Relaxed structures from a DFT study of these cases:
- an O vacancy with added 2 H near the interface of SiO2 on Si(001) (model 2)
- an O vacancy near the interface of SiO2 on Si(001) (model 2)

They can include metastable forms and reference structures, such as a clean host or a free molecule. Learned potentials proposed many of the starting structures, and made any amorphous part.

A periodic cell (H8O83Si167, charge -1, net moment 1 μB), relaxed in r2SCAN:
258
Lattice="12.1738 0 0 0 12.1738 0 0.0833 -0.0539 29.9199" pbc="T T T"
H 12.112 8.178 0.041
Si 9.064 6.954 0.201
Si 7.025 10.752 0.534
O 7.85 7.943 0.648
Si 4.103 5.25 0.663
Si 0.932 0.413 0.81
O 8.59 5.575 0.904
O 3.852 6.802 1.047
H 3.52 1.243 1.089
Si 10.055 3.017 1.074
Si 11.158 7.759 1.083
O 2.041 11.427 1.13
Si 4.907 1.765 1.209
Si 0.017 4.103 1.215
Si 10.908 11.649 1.247
Si 7.313 8.847 1.933
O 2.979 9.106 1.866
Si 6.139 0.058 2.207
Si 8.728 4.597 2.218
Si 1.129 2.339 2.288
Si 4.731 3.763 2.363
Si 3.534 7.658 2.405
Si 2.507 10.569 2.446
Si 9.912 1.159 2.463
Si 12.05 6.075 2.456
Si 10.987 9.662 2.454
Si 6.734 4.284 3.521
Si 5.582 8.011 3.493
Si 7.923 0.671 3.623
Si 9.023 9.197 3.61
Si 4.343 11.505 3.607
Si 2.951 3.01 3.672
Si 1.791 6.685 3.696
Si 10.261 5.471 3.805
Si 0.629 10.23 3.818
Si 11.634 1.822 3.861
Si 6.119 6.137 4.879
Si 3.669 1.172 4.966
Si 7.299 2.49 4.973
Si 2.385 4.846 5.04
Si 9.636 7.36 5.033
Si 4.931 9.721 5.004
Si 8.483 11.004 5.005
Si 10.958 3.669 5.143
Si 0.036 12.116 5.117
Si 1.212 8.44 5.162
Si 5.478 1.842 6.338
Si 4.283 5.492 6.296
Si 1.879 0.578 6.405
Si 9.1 3.047 6.414
Si 7.849 6.715 6.39
Si 11.492 7.897 6.431
Si 3.093 9.107 6.394
Si 6.695 10.373 6.393
Si 10.324 11.552 6.397
Si 0.605 4.282 6.472
Si 6.085 0.025 7.73
Si 4.87 3.672 7.706
Si 3.668 7.279 7.735
Si 9.728 1.211 7.752
Si 1.238 2.412 7.759
Si 8.492 4.886 7.755
Si 12.135 6.099 7.81
Si 7.273 8.545 7.757
Si 10.928 9.741 7.773
Si 2.463 10.935 7.758
Si 7.911 0.599 9.102
Si 11.572 1.798 9.109
Si 3.055 3.057 9.103
Si 6.675 4.259 9.114
Si 10.31 5.473 9.146
Si 1.824 6.728 9.114
Si 5.455 7.928 9.116
Si 9.1 9.138 9.12
Si 0.607 10.351 9.107
Si 4.269 11.593 9.101
Si 12.186 -0.017 10.501
Si 3.653 1.227 10.48
Si 7.28 2.404 10.459
Si 10.933 3.617 10.464
Si 2.429 4.888 10.452
Si 6.081 6.106 10.462
Si 9.715 7.329 10.482
Si 1.208 8.55 10.496
Si 4.844 9.773 10.456
Si 8.522 10.972 10.486
Si 9.107 2.978 11.814
Si 0.588 4.272 11.793
Si 4.258 5.495 11.814
Si 7.895 6.734 11.834
Si 11.53 7.955 11.848
Si 3.029 9.2 11.848
Si 6.66 10.398 11.799
Si 1.845 0.596 11.866
Si 5.47 1.811 11.857
Si 10.361 11.542 11.871
Si 1.24 2.466 13.146
Si 8.493 4.837 13.095
Si 12.094 6.089 13.137
Si 3.653 7.346 13.133
Si 9.719 1.173 13.23
Si 4.893 3.674 13.178
Si 7.291 8.62 13.151
Si 6.024 12.141 13.248
Si 10.974 9.744 13.304
Si 2.428 10.97 13.316
Si 1.777 6.736 14.39
Si 11.599 1.863 14.494
Si 3.078 3.051 14.509
Si 6.731 4.28 14.531
Si 10.248 5.448 14.487
Si 5.488 7.965 14.486
Si 7.86 0.532 14.586
Si 9.065 9.201 14.597
Si 0.617 10.364 14.735
Si 4.262 11.509 14.736
Si 2.53 4.988 15.706
Si 7.404 2.451 15.843
Si 6.32 6.22 15.801
Si 9.322 7.171 15.769
Si 10.969 3.676 15.859
Si 12.154 0.151 16.002
Si 3.672 1.285 15.961
Si 1.184 8.371 15.969
Si 4.854 9.571 16.102
Si 8.474 10.982 16.121
O 7.825 6.712 16.421
Si 11.185 8.101 16.95
H 10.844 9.558 16.857
Si 0.659 4.474 17.036
Si 4.216 6.028 17.037
Si 10.102 0.245 17.235
Si 5.579 1.985 17.192
Si 9.35 2.582 17.199
Si 1.814 0.847 17.347
Si 3.222 8.223 17.299
Si 6.747 9.947 17.526
H 0.275 5.659 17.86
O 5.346 3.334 18.077
H 2.196 11.861 18.193
O 6.037 0.852 18.262
Si 1.494 2.913 18.514
O 11.218 7.777 18.573
O 9.101 3.324 18.67
Si 4.274 4.377 18.696
O 3.015 8.532 18.91
O 2.921 3.538 19.033
Si 6.029 11.597 19.002
O 9.989 10.063 19.169
Si 7.217 8.389 19.368
Si 10.512 11.58 19.374
O 6.219 7.09 19.471
O 8.758 7.848 19.561
Si 10.226 8.533 19.602
O 4.538 11.366 19.615
O 0.517 2.849 19.814
O 12.082 11.642 19.841
O 4.86 4.905 20.112
O 7.075 11.663 20.246
Si 8.91 3.166 20.269
Si 2.958 8.322 20.515
O 9.663 -0.004 20.63
O 7.915 1.934 20.574
Si 5.372 6.337 20.649
H 6.896 9.197 20.568
O 2.333 0.003 20.809
Si 8.144 0.401 21.031
O 10.337 2.855 20.959
O 8.26 4.467 20.991
O 4.073 7.245 21.013
O 1.461 7.904 20.96
O 10.982 8.592 21.016
Si 3.672 11.263 20.969
Si 11.916 2.69 21.211
O 3.277 9.726 21.234
Si 0.756 12.05 21.17
Si 12.221 7.854 21.744
O 0.154 1.239 21.794
O 11.764 6.307 21.788
O 6.325 5.987 21.923
O 4.574 11.737 22.217
O 0.152 3.784 22.315
Si 7.347 4.777 22.306
O 0.66 10.897 22.275
H 7.973 0.237 22.477
O 6.579 3.413 22.753
Si 12.036 5.229 22.947
O 0.125 8.569 23.209
O 8.252 5.216 23.584
Si 12.229 10.156 23.559
O 1.172 5.751 23.715
Si 4.602 0.009 23.764
O 4.957 1.578 23.769
O 10.719 10.71 23.777
O 10.827 5.272 24.003
Si 6.119 2.634 24.098
O 3.143 11.9 24.406
Si 9.435 4.772 24.607
O 5.716 11.395 24.614
O 9.555 3.157 24.71
O 7.341 1.829 24.811
O 8.211 10.627 24.756
O 5.608 6.35 24.946
O 6.323 8.875 24.94
O 0.97 10.469 24.865
O 3.251 5.188 25.016
Si 9.734 11.075 25.01
O 5.518 3.737 25.104
O 9.679 0.52 25.208
Si 1.669 5.385 25.192
Si 6.731 10.387 25.338
Si 8.844 1.895 25.425
Si 4.759 5.09 25.504
Si 2.391 10.963 25.481
O 0.983 3.964 25.611
Si 6.054 7.597 25.873
O 3.324 9.697 25.867
O 9.216 5.441 26.069
O 1.299 6.613 26.186
O 10.309 10.163 26.212
O 2.922 2.449 26.57
O 7.394 7.237 26.7
O 0.459 1.544 26.805
Si 1.383 2.899 26.774
O 4.869 7.907 26.928
O 2.154 11.742 26.873
O 8.777 2.216 27.003
O 6.676 10.536 26.967
O 4.743 5.17 27.118
H 3.631 2.65 27.192
Si 8.29 6.018 27.268
Si 3.74 8.996 27.278
O 12.024 8.495 27.478
Si 1.1 7.425 27.579
Si 11.129 9.864 27.563
Si 0.907 0.22 27.663
O 7.314 4.812 27.759
O 12.008 11.2 27.834
O 2.433 8.294 27.918
O 5.435 2.922 28.074
O 1.136 3.682 28.147
O 5.51 0.299 28.244
Si 5.778 4.513 28.157
O 4.421 10.06 28.302
Si 5.841 10.872 28.35
O 9.282 0.143 28.478
Si 8.882 1.713 28.522
O 9.16 6.597 28.508
O 0.921 6.273 28.718
O 10.004 9.78 28.749
Si 5.866 1.674 29.035
O 1.275 0.737 29.154
O 7.461 1.822 29.28
Si 1.309 4.784 29.299
O 9.886 2.645 29.377
O 5.495 5.133 29.611
Si 9.392 11.09 29.577
O 2.887 4.723 29.729

A periodic cell (H8O83Si167, charge -1, net moment 1 μB), relaxed in r2SCAN:
258
Lattice="12.1738 0 0 0 12.1738 0 0.0833 -0.0539 29.9199" pbc="T T T"
H 12.102 8.18 0.041
Si 9.056 6.954 0.203
Si 7.018 10.753 0.539
Si 4.097 5.253 0.661
O 7.844 7.945 0.652
Si 0.928 0.414 0.804
O 8.581 5.575 0.905
O 3.848 6.805 1.048
H 3.513 1.247 1.097
Si 10.047 3.019 1.073
Si 11.15 7.761 1.085
O 2.036 11.428 1.132
Si 4.901 1.768 1.211
Si 0.009 4.105 1.215
Si 10.902 11.65 1.245
Si 7.307 8.85 1.938
O 2.975 9.11 1.869
Si 6.133 0.061 2.21
Si 8.721 4.6 2.221
Si 1.124 2.341 2.285
Si 4.726 3.767 2.362
Si 3.529 7.661 2.406
Si 2.502 10.573 2.449
Si 9.906 1.161 2.462
Si 12.043 6.078 2.457
Si 10.982 9.665 2.455
Si 6.727 4.289 3.524
Si 5.576 8.015 3.497
Si 7.917 0.677 3.626
Si 9.018 9.203 3.614
Si 4.337 11.511 3.611
Si 2.944 3.016 3.672
Si 1.785 6.69 3.698
Si 10.253 5.476 3.807
Si 0.623 10.236 3.821
Si 11.628 1.827 3.86
Si 6.112 6.142 4.883
Si 3.662 1.18 4.97
Si 7.291 2.496 4.978
Si 2.379 4.852 5.042
Si 9.63 7.367 5.037
Si 4.925 9.727 5.008
Si 8.477 11.011 5.01
Si 10.95 3.675 5.145
Si 0.03 12.123 5.12
Si 1.206 8.445 5.164
Si 5.469 1.851 6.346
Si 4.275 5.499 6.3
Si 1.871 0.587 6.409
Si 9.091 3.057 6.418
Si 7.842 6.723 6.394
Si 11.486 7.906 6.434
Si 3.087 9.114 6.399
Si 6.688 10.381 6.399
Si 10.318 11.563 6.402
Si 0.597 4.291 6.474
Si 6.076 0.033 7.737
Si 4.862 3.683 7.715
Si 3.66 7.287 7.74
Si 9.721 1.224 7.758
Si 1.231 2.423 7.763
Si 8.483 4.896 7.762
Si 12.128 6.109 7.814
Si 7.265 8.553 7.763
Si 10.923 9.751 7.776
Si 2.456 10.943 7.762
Si 7.901 0.615 9.106
Si 11.565 1.815 9.116
Si 3.045 3.071 9.11
Si 6.667 4.275 9.125
Si 1.816 6.74 9.121
Si 5.446 7.935 9.123
Si 9.094 9.149 9.123
Si 0.601 10.362 9.111
Si 4.259 11.602 9.11
Si 10.303 5.485 9.152
Si 12.183 -0.002 10.502
Si 3.645 1.241 10.485
Si 7.272 2.418 10.468
Si 10.931 3.635 10.475
Si 2.419 4.902 10.463
Si 6.071 6.12 10.481
Si 9.706 7.341 10.488
Si 1.197 8.561 10.504
Si 4.829 9.777 10.464
Si 8.516 10.986 10.483
Si 9.103 2.991 11.82
Si 0.582 4.295 11.814
Si 4.242 5.508 11.831
Si 7.892 6.749 11.849
Si 6.655 10.405 11.79
Si 1.837 0.616 11.873
Si 5.458 1.829 11.865
Si 11.519 7.965 11.857
Si 3.014 9.206 11.863
Si 10.357 11.557 11.867
Si 8.489 4.846 13.109
Si 6.022 -0.024 13.234
Si 9.73 1.188 13.23
Si 1.238 2.487 13.16
Si 4.875 3.688 13.197
Si 12.082 6.112 13.165
Si 3.622 7.351 13.16
Si 7.282 8.642 13.16
Si 10.959 9.761 13.3
Si 2.421 10.99 13.321
Si 1.741 6.779 14.447
Si 11.599 1.895 14.511
Si 3.06 3.08 14.542
Si 6.719 4.298 14.539
Si 10.232 5.466 14.515
Si 5.472 7.984 14.484
Si 7.864 0.541 14.559
Si 9.054 9.244 14.609
Si 0.589 10.412 14.726
Si 4.266 11.529 14.726
Si 7.408 2.447 15.813
Si 2.483 5.008 15.763
Si 6.294 6.243 15.804
Si 9.275 7.231 15.767
Si 10.98 3.689 15.912
Si 12.163 0.176 16.003
Si 3.684 1.291 15.968
Si 1.144 8.475 15.998
Si 4.84 9.594 16.095
Si 8.466 11.015 16.12
O 7.792 6.753 16.427
H 11.84 6.072 16.559
Si 11.357 7.425 16.914
Si 4.193 6.055 17.042
Si 10.1 0.271 17.21
Si 5.606 2 17.185
Si 9.331 2.581 17.182
Si 0.714 4.314 17.167
Si 3.204 8.26 17.305
Si 1.878 0.695 17.364
Si 6.728 9.993 17.512
O 5.452 3.412 17.991
H 2.269 11.612 18.059
O 6.019 0.908 18.318
H 0.476 5.25 18.311
Si 1.64 2.724 18.548
O 11.279 7.48 18.56
O 9.034 3.282 18.66
Si 4.335 4.374 18.665
O 10.445 9.96 18.798
O 3.02 8.556 18.92
O 3.063 3.418 18.992
Si 6.004 11.624 19.006
Si 7.263 8.431 19.327
Si 10.624 11.508 19.263
O 6.323 7.087 19.442
O 8.839 7.995 19.448
Si 10.38 8.484 19.447
O 4.516 11.369 19.611
O 12.148 11.748 19.806
O 0.746 2.737 19.91
O 4.917 4.914 20.078
Si 8.976 3.082 20.263
O 7.025 11.638 20.268
Si 3.004 8.316 20.522
O 9.649 11.814 20.531
O 8.086 1.793 20.629
Si 5.453 6.34 20.608
H 6.94 9.193 20.555
O 10.463 2.8 20.813
O 2.359 0.017 20.861
O 11.076 8.604 20.892
Si 8.219 0.233 21.019
O 8.331 4.361 21.026
O 4.164 7.265 20.975
O 1.528 7.848 20.994
Si 3.688 11.26 20.989
Si 12.007 2.656 21.222
Si 0.776 12.062 21.186
O 3.291 9.722 21.253
Si 0.074 7.843 21.708
O 11.755 6.307 21.772
O 0.162 1.214 21.882
O 6.403 5.963 21.877
O 0.635 10.852 22.223
O 4.611 11.72 22.226
O 0.145 3.785 22.319
Si 7.379 4.728 22.296
H 8.106 0.044 22.466
O 6.564 3.388 22.729
Si 12.03 5.237 22.939
O 0.091 8.554 23.177
Si 12.214 10.139 23.529
O 8.248 5.17 23.596
O 1.164 5.757 23.711
Si 4.609 -0.001 23.771
O 4.953 1.57 23.782
O 10.713 10.707 23.766
O 10.821 5.278 23.996
Si 6.12 2.626 24.089
O 3.142 11.881 24.389
Si 9.444 4.758 24.615
O 5.716 11.398 24.641
O 9.585 3.144 24.724
O 7.355 1.831 24.791
O 0.969 10.452 24.826
O 8.21 10.621 24.763
O 5.597 6.353 24.935
O 6.319 8.874 24.944
O 3.248 5.178 25.005
Si 9.735 11.067 25.007
O 5.527 3.739 25.089
O 9.683 0.51 25.212
Si 1.665 5.383 25.186
Si 8.851 1.887 25.425
Si 6.733 10.381 25.351
Si 4.757 5.085 25.491
Si 2.381 10.947 25.461
O 0.978 3.965 25.609
Si 6.049 7.592 25.87
O 3.311 9.684 25.861
O 9.22 5.431 26.074
O 1.303 6.611 26.184
O 10.315 10.151 26.203
O 2.914 2.443 26.57
O 7.389 7.224 26.693
O 0.451 1.544 26.803
Si 1.377 2.898 26.772
O 2.134 11.733 26.848
O 4.867 7.903 26.928
O 8.763 2.208 27.002
O 6.684 10.526 26.98
O 4.743 5.163 27.106
H 3.623 2.647 27.191
Si 8.287 6.011 27.268
Si 3.735 8.992 27.274
O 12.023 8.492 27.478
Si 1.098 7.422 27.577
Si 11.125 9.859 27.561
Si 0.9 0.216 27.654
O 7.311 4.805 27.759
O 11.999 11.199 27.831
O 2.431 8.29 27.921
O 5.428 2.919 28.073
O 1.129 3.681 28.146
O 5.509 0.296 28.244
Si 5.773 4.509 28.152
O 4.415 10.062 28.294
Si 5.837 10.868 28.354
O 9.275 0.142 28.479
Si 8.874 1.712 28.523
O 9.151 6.597 28.509
O 0.914 6.271 28.715
O 9.997 9.779 28.745
Si 5.859 1.673 29.036
O 1.277 0.728 29.145
O 7.455 1.823 29.282
Si 1.302 4.782 29.298
O 9.878 2.646 29.375
O 5.485 5.136 29.603
Si 9.386 11.087 29.576
O 2.879 4.725 29.729

A periodic cell (H8O83Si167, charge -2), relaxed in r2SCAN:
258
Lattice="12.1738 0 0 0 12.1738 0 0.0833 -0.0539 29.9199" pbc="T T T"
H 12.11 8.181 0.028
Si 9.071 6.96 0.2
Si 7.034 10.764 0.531
O 7.862 7.96 0.633
Si 4.109 5.257 0.659
Si 0.942 0.424 0.807
O 8.584 5.582 0.895
O 3.854 6.809 1.038
H 3.527 1.259 1.064
Si 10.067 3.03 1.065
Si 11.165 7.765 1.081
O 2.052 11.435 1.119
Si 4.915 1.775 1.2
Si 0.026 4.113 1.212
Si 10.92 11.658 1.237
Si 7.325 8.858 1.929
O 2.99 9.116 1.85
Si 6.147 0.068 2.203
Si 8.738 4.606 2.214
Si 1.143 2.349 2.282
Si 9.923 1.171 2.45
Si 4.74 3.772 2.357
Si 3.545 7.67 2.399
Si 10.997 9.673 2.445
Si 2.518 10.578 2.438
Si 12.061 6.085 2.453
Si 6.745 4.293 3.512
Si 5.595 8.022 3.482
Si 7.935 0.682 3.614
Si 9.034 9.206 3.601
Si 4.351 11.517 3.601
Si 2.964 3.016 3.668
Si 1.804 6.696 3.693
Si 10.268 5.482 3.796
Si 0.64 10.239 3.811
Si 11.644 1.833 3.853
Si 6.127 6.147 4.865
Si 3.681 1.182 4.961
Si 7.31 2.501 4.962
Si 2.398 4.855 5.034
Si 9.652 7.372 5.026
Si 4.942 9.73 4.994
Si 8.496 11.015 4.995
Si 10.965 3.681 5.135
Si 0.048 12.126 5.112
Si 1.221 8.451 5.158
Si 5.491 1.853 6.332
Si 4.295 5.504 6.29
Si 1.89 0.589 6.401
Si 9.109 3.056 6.407
Si 7.861 6.724 6.376
Si 11.505 7.907 6.431
Si 3.105 9.119 6.387
Si 6.707 10.384 6.383
Si 10.336 11.562 6.392
Si 0.615 4.291 6.465
Si 6.098 0.035 7.724
Si 9.74 1.223 7.746
Si 4.881 3.684 7.702
Si 8.505 4.897 7.747
Si 3.678 7.289 7.729
Si 7.286 8.555 7.746
Si 1.249 2.422 7.753
Si 12.15 6.109 7.805
Si 10.942 9.752 7.768
Si 2.473 10.945 7.753
Si 7.923 0.609 9.096
Si 11.583 1.81 9.104
Si 3.069 3.067 9.097
Si 6.687 4.27 9.107
Si 10.322 5.483 9.139
Si 1.838 6.74 9.111
Si 5.468 7.939 9.107
Si 9.111 9.148 9.112
Si 0.618 10.363 9.102
Si 4.282 11.603 9.095
Si 2.444 4.898 10.447
Si 4.858 9.783 10.448
Si 12.196 -0.004 10.497
Si 3.665 1.237 10.473
Si 7.293 2.414 10.451
Si 10.946 3.63 10.46
Si 6.092 6.118 10.453
Si 9.728 7.34 10.476
Si 1.218 8.563 10.493
Si 8.533 10.983 10.478
Si 5.482 1.822 11.85
Si 9.119 2.991 11.808
Si 0.601 4.286 11.789
Si 4.271 5.505 11.808
Si 7.907 6.745 11.828
Si 11.542 7.968 11.846
Si 3.042 9.211 11.84
Si 6.674 10.408 11.794
Si 1.856 0.605 11.86
Si 10.37 11.554 11.863
Si 1.254 2.477 13.138
Si 8.506 4.849 13.092
Si 12.103 6.102 13.132
Si 3.666 7.356 13.127
Si 7.306 8.631 13.148
Si 6.036 -0.023 13.243
Si 9.729 1.184 13.222
Si 4.906 3.686 13.175
Si 10.985 9.755 13.298
Si 2.441 10.981 13.307
Si 1.788 6.749 14.385
Si 11.61 1.876 14.485
Si 3.09 3.063 14.504
Si 6.74 4.295 14.528
Si 10.259 5.465 14.484
Si 5.501 7.971 14.479
Si 7.872 0.543 14.581
Si 9.085 9.203 14.592
Si 0.631 10.373 14.725
Si 4.274 11.517 14.731
Si 2.537 4.998 15.702
Si 7.414 2.462 15.835
Si 6.329 6.232 15.798
Si 9.336 7.179 15.778
Si 10.973 3.687 15.852
Si 12.168 0.161 15.991
Si 3.684 1.295 15.954
Si 1.2 8.386 15.965
Si 4.871 9.58 16.093
Si 8.491 10.991 16.11
O 7.831 6.725 16.426
Si 11.201 8.113 16.938
H 10.857 9.57 16.855
Si 0.661 4.487 17.026
Si 4.228 6.036 17.027
Si 10.115 0.257 17.224
Si 5.59 1.995 17.184
Si 9.36 2.59 17.188
Si 1.826 0.862 17.338
Si 3.241 8.231 17.286
Si 6.763 9.955 17.516
H 0.278 5.669 17.856
O 5.353 3.336 18.085
H 2.208 11.882 18.193
O 6.051 0.862 18.257
Si 1.503 2.929 18.501
O 11.241 7.794 18.568
O 9.111 3.328 18.666
Si 4.283 4.389 18.687
O 3.027 8.541 18.901
O 2.925 3.558 19.032
Si 6.045 11.604 18.989
O 9.998 10.076 19.17
Si 7.235 8.4 19.356
Si 10.525 11.593 19.36
O 6.237 7.1 19.468
O 8.775 7.856 19.554
Si 10.241 8.543 19.59
O 4.554 11.376 19.609
O 0.529 2.86 19.808
O 12.095 11.65 19.835
O 4.869 4.917 20.107
O 7.087 11.674 20.24
Si 8.921 3.174 20.262
Si 2.972 8.332 20.502
O 9.678 0.012 20.618
O 7.926 1.946 20.579
Si 5.385 6.348 20.639
H 6.916 9.202 20.563
O 2.347 0.016 20.805
Si 8.159 0.41 21.022
O 10.348 2.868 20.958
O 8.272 4.477 20.985
O 4.088 7.259 21.008
O 1.476 7.911 20.955
O 10.995 8.601 21.009
Si 3.685 11.273 20.959
Si 11.928 2.701 21.202
O 3.285 9.737 21.226
Si 0.769 12.062 21.16
Si 0.061 7.864 21.734
O 0.166 1.25 21.788
O 11.776 6.317 21.783
O 6.336 5.996 21.917
O 4.584 11.745 22.211
O 0.164 3.793 22.31
Si 7.359 4.788 22.297
O 0.675 10.91 22.267
H 7.992 0.238 22.468
O 6.592 3.424 22.749
Si 12.048 5.239 22.941
O 0.139 8.58 23.2
Si 0.068 10.166 23.549
O 8.265 5.229 23.575
O 1.183 5.761 23.709
Si 4.613 0.018 23.755
O 4.971 1.587 23.761
O 10.732 10.72 23.767
O 10.84 5.281 23.999
Si 6.132 2.644 24.092
O 3.155 11.913 24.4
Si 9.446 4.783 24.599
O 5.727 11.403 24.605
O 9.564 3.167 24.698
O 8.222 10.64 24.744
O 7.352 1.838 24.805
O 5.625 6.359 24.94
O 6.338 8.884 24.931
O 0.983 10.48 24.855
O 3.266 5.206 25.004
Si 9.746 11.085 25
O 5.528 3.747 25.096
O 9.692 0.53 25.194
Si 1.683 5.397 25.185
Si 6.744 10.397 25.331
Si 8.857 1.905 25.417
Si 4.772 5.101 25.498
Si 2.403 10.973 25.473
O 1.002 3.973 25.602
Si 6.07 7.607 25.866
O 3.336 9.707 25.855
O 9.225 5.449 26.061
O 1.312 6.625 26.178
O 10.32 10.17 26.199
O 2.938 2.467 26.577
O 7.408 7.248 26.694
O 0.477 1.554 26.792
Si 1.397 2.912 26.772
O 4.882 7.919 26.917
O 2.167 11.75 26.866
O 8.796 2.226 26.993
O 6.691 10.545 26.957
O 4.753 5.181 27.11
H 3.643 2.665 27.203
Si 8.301 6.027 27.265
Si 3.754 9.01 27.269
O 12.037 8.507 27.466
Si 1.112 7.437 27.573
Si 11.137 9.875 27.554
Si 0.919 0.231 27.657
O 7.32 4.822 27.747
O 12.017 11.212 27.814
O 2.446 8.308 27.907
O 5.441 2.933 28.067
O 1.132 3.698 28.139
O 5.529 0.314 28.226
Si 5.786 4.523 28.153
O 4.435 10.077 28.287
Si 5.859 10.886 28.345
O 9.286 0.151 28.467
Si 8.897 1.723 28.515
O 9.172 6.602 28.502
O 0.934 6.285 28.709
O 10.012 9.792 28.736
Si 5.877 1.686 29.03
O 1.285 0.747 29.145
O 7.474 1.845 29.263
Si 1.317 4.794 29.297
O 9.907 2.652 29.363
O 5.503 5.147 29.603
Si 9.4 11.1 29.573
O 2.899 4.732 29.708
